First-principles data

Calculations on interstitial H in amorphous InGaZnO4 (cooled at 270 K/ps) (mean over O sites bonded to 2 In + 1 Zn) with DFT (r2SCAN) (remark: a learned potential made the glass; not checked against measurements) yield an energy relative to the average O site (charge +1) of -0.36 eV.